Simulation summary

Crystal; Space group; System; Functional; Remark; Result
NaHCl2; Pnnm; uniaxial [010] strain of +3%; DFT (PBEsol); -; mean electron effective mass 0.42 m_e
ReRuFeAl; F-43m; on the lattice of MnRuFeAl; PBEsol+DMFT; -; calculated band gap 0.00 eV
Sr5CaO6; C2/m; -; DFT (r2SCAN); -; formation energy -3.04 eV/atom
CoAl2; I4/mmm; -; hybrid DFT (HSE06); doubtful: a missing or small moment may come from starting with too little spin, or none; "density of states within about 0.2 eV of the Fermi level 0.312 states/eV per atom; mean Fermi velocity 4.929 10⁵ m/s"
Li2MgSiS2Te2; C2; -; DFT (r2SCAN); -; mean electron effective mass 0.55 m_e
BaCd2; P6/mmm; -; DFT (PBEsol); -; "density of states within about 0.2 eV of the Fermi level 0.770 states/eV per atom; mean Fermi velocity 4.551 10⁵ m/s"
Ti3V2C3N2; I4/mmm; -; MACE-MPA-0 (machine-learned potential); -; "elastic constant C44 154.2 GPa; Poisson's ratio (Hill average) 0.236; longitudinal speed of sound in a polycrystal 9.960 km/s; transverse speed of sound in a polycrystal 5.857 km/s; elastic Debye temperature 911.1 K"
SrAsP; Pna2_1; -; mBEEF; doubtful: it includes the strain energy of another functional's geometry; formation energy -0.77 eV/atom